DFT results

Crystal & Symmetry & Case & Functional & Computed band gap [eV] \\
\hline
C6H10N2O4 & Ibam & at 1.5 GPa & r2SCANh & 2.18 \\
tetragonal K₂O₄U & I4/mmm, no. 139 & - & sX-LDA & 3.66 \\